r2SCAN predicts that V4GaGeN2 (P-6m2) has a principal component of the electric field gradient at the gallium site of -14.2 ×10²¹ V/m², an EFG asymmetry (Ga) of 0.00, a Ga quadrupolar coupling constant C_Q (absolute value) of 58.8 MHz, a highest NQR transition frequency for Ga of 29.4 MHz, a principal component of the electric field gradient at the germanium site of -19.0 ×10²¹ V/m² and an EFG asymmetry (Ge) of 0.00. r2SCAN predicts that Sc3Ni7Ga2 (R-3m) has a principal component of the electric field gradient at the gallium site of -7.52 ×10²¹ V/m², an EFG asymmetry (Ga) of 0.00, a Ga quadrupolar coupling constant C_Q (absolute value) of 31.1 MHz and a highest NQR transition frequency for Ga of 15.6 MHz. r2SCAN gives La2MgPd4Sn3 (P-4m2) a principal component of the electric field gradient at the lanthanum site of -2.96 ×10²¹ V/m², an EFG asymmetry (La) of 0.95, a La quadrupolar coupling constant C_Q (absolute value) of 14.8 MHz, a highest NQR transition frequency for La of 2.86 MHz, a principal component of the electric field gradient at the magnesium site of 1.29 ×10²¹ V/m² and an EFG asymmetry (Mg) of 0.00. r2SCAN gives SrPd2In4 (Pnma) a principal component of the electric field gradient at the strontium site of 3.63 ×10²¹ V/m², an EFG asymmetry (Sr) of 0.75, a Sr quadrupolar coupling constant C_Q (absolute value) of 26.8 MHz and a highest NQR transition frequency for Sr of 4.25 MHz. r2SCAN predicts that Sr2BeGe2O7 (P-421m) has a principal component of the electric field gradient at the strontium site of -5.87 ×10²¹ V/m², an EFG asymmetry (Sr) of 0.61, a Sr quadrupolar coupling constant C_Q (absolute value) of 43.3 MHz, a highest NQR transition frequency for Sr of 6.99 MHz, a principal component of the electric field gradient at the beryllium site of 0.153 ×10²¹ V/m² and an EFG asymmetry (Be) of 0.00. r2SCAN gives Ti3VGa2N2 (P3m1) a principal component of the electric field gradient at the vanadium site of -0.75 ×10²¹ V/m², an EFG asymmetry (V) of 0.23, a V quadrupolar coupling constant C_Q (absolute value) of 0.938 MHz and a highest NQR transition frequency for V of 0.200 MHz. r2SCAN predicts that AgRu3O12 (R3c) has a principal component of the electric field gradient at the silver site of -0.25 ×10²¹ V/m², an EFG asymmetry (Ag) of 0.00, a principal component of the electric field gradient at the ruthenium site of 5.98 ×10²¹ V/m², an EFG asymmetry (Ru) of 0.83, a Ru quadrupolar coupling constant C_Q (absolute value) of 66.5 MHz and a highest NQR transition frequency for Ru of 18.1 MHz. r2SCAN predicts that HfMo2Mn9 (Cm) has a principal component of the electric field gradient at the hafnium site of 10.6 ×10²¹ V/m², an EFG asymmetry (Hf) of 0.92, a Hf quadrupolar coupling constant C_Q (absolute value) of 860 MHz and a highest NQR transition frequency for Hf of 168 MHz.